Computed values

Crystal & System & Functional & Remark & Bader charge on the attacked Ta atom [e] & Bader charge q(O) of the leaving atom [e] & Bader charge on the O atom of the molecule [e] & AIM charge on the hydrogen atom being transferred [e] \\
\hline
Ta₂O₅ (amorphous) & reaction Ta-O + H2O → Ta-OH + H-O of one molecule with one Ta-O bond, molecular precursor state at one 139° Ta–O–Ta bridge selected for a low transition state, bond to be broken 2.06 Å, 5 O on the attacked Ta, 2 Ta on the leaving O & r2SCAN+rVV10 & a learned potential made the glass; other bonds change too & 2.92 & -1.15 & -1.29 & 0.67 \\